Computed values

2H-WSe2, germanium incorporated on the selenium sublattice
functional: DD-RSH-CAM
spectral width of the emission at room temperature (e⁻ capture, initial q = 0): 0.31 eV

amorphous Si2N2O functionalized with NH2 at 1.7/nm², OH at 3.4/nm² and NH at 3.4/nm², reaction N-H* + Ru(EtCp)2 → N-Ru(EtCp)* + EtCpH (Ru(EtCp)2 = bis(ethylcyclopentadienyl)ruthenium), 1.18 nm² cell
functional: rev-vdW-DF2//r2SCAN+rVV10
remark: not checked against measurements; its edge-sharing tetrahedra may be unusually reactive; one patch of a glass that a learned potential made; the slab has a lower form
ΔE, separated reactants → adsorbed products: 0.66 eV
ΔE_r for non-interacting reactants going to non-interacting products: 2.48 eV
reaction energy including product desorption, relative to the separated reactants, with the surface annealed: 2.07 eV
desorption energy of the gaseous by-product: 1.81 eV

molybdenum silicide MoSi2 [I4/mmm], silver diffusing by the vacancy mechanism, on Si's site, paired with a vacancy of Si
functional: RPBE on r2SCAN geometries
remark: not checked against measurements; may not be converged with the cell's size
E_b(solute–vacancy), with E_b > 0 for attraction: -0.27 eV

hydroxylated monoclinic ZrO2(-111), with 4.5 bridging OH per nm², carrying the product of O-H* + Ru(EtCp)2 → O-Ru(EtCp)* + EtCpH, H2 adsorbed, 1.33 nm² cell
functional: optB88-vdW//r2SCAN+rVV10
remark: not checked against measurements; the precursor's own reaction is doubtful
adsorption energy of the intact molecule, negative when bound: -0.12 eV

amorphous Ga-Zn oxide (Ga:Zn = 2:1), O atom (bonded to 1 Ga and 2 Zn at 1.85 to 1.92 Å), defect-free, quenched sample 1
functional: HSE06 on r2SCAN geometries
remark: such values missed their lab check; a learned potential made the glass
¹⁷O C_Q: 4.74 MHz

the reaction NH2N* → NHN* + H* on Mo/N-terminated β-Mo2N(001)
functional: RPBE//rev-vdW-DF2
activation energy from the adsorbed reactant: 0.83 eV

amorphous Si3N4 with NH2 and NH surface densities of 4.3 and 4.3 nm⁻², etch step (*N)2SiF2 + H2O(g) → (*N)SiF2(OH) + *NH (H2O breaking the Si-N back bond; once the site has reacted with 1 HF), at the Si that starts bonded to F at 1.59, F at 1.61, N at 1.73 and N at 1.75 Å, whose 1.73 Å bond breaks, 1.16 nm² cell
functional: r2SCAN+rVV10
remark: not checked against measurements; its edge-sharing tetrahedra may be unusually reactive; one patch of a glass that a learned potential made; one site of one small amorphous model; the surface is metastable, as it has a lower form
product energy relative to the separated reactants: 0.66 eV

a parallel bilayer of WS2 on MoS2 midway between AbA BcB and AbA CaC stacking, sites lettered from the bottom, anions in capitals, strained to a common lattice
functional: rev-vdW-DF2 in Quantum ESPRESSO on VASP's geometries
remark: not checked against measurements; sensitive to the choice of valence shells
stacking energy relative to AbA BcB: 14.82 meV per unit cell

F adlayer on MnP-structured RhSi(011), Si-terminated, indexed in the b < a < c axis setting, 1.58 nm² cell
functional: RPBE//rev-vdW-DF2
remark: not checked against measurements
adlayer formation energy per adsorbate at 0.6/nm², with gas-phase F2 as the reference state: -4.10 eV
adlayer formation energy per adsorbate at 2.5/nm², with gas-phase F2 as the reference state: -4.08 eV
adlayer formation energy per adsorbate at 5.1/nm², with gas-phase F2 as the reference state: -4.00 eV

transition state of the gas-phase protolysis Pt(MeCp)(CH3)3 + H2O2 → Pt(MeCp)(CH3)2(OOH) + CH4, singlet path
functional: ωB97X-D3(BJ)
imaginary frequency magnitude: 1312 cm-1
Hirshfeld fragment charge (first reactant): 0.20 e

the reaction SiCl3N(CH3)2* → SiCl2N(CH3)2* + Cl* on Si-terminated Mo3Si(110)
functional: harmonic transition-state theory on rev-vdW-DF2
remark: this method missed its lab check on barriers; an adsorbed state has a lower form, perhaps behind a barrier
base-10 logarithm of the forward reaction rate constant in s⁻¹ at 200 °C: 6.8
base-10 logarithm of the forward reaction rate constant in s⁻¹ at 300 °C: 7.6
base-10 logarithm of the forward reaction rate constant in s⁻¹ at 400 °C: 8.1

gas-phase reaction CH3CH(CH3)CHC(CH3)CH3 → CH3C(CH3)CHC(CH3)CH3 + H
functional: PBE0-D3(BJ)
remark: not checked against measurements
ΔH_r(T = 298 K): 332.6 kJ/mol
entropy of reaction at 298 K and 1 bar: 124 J/(mol K)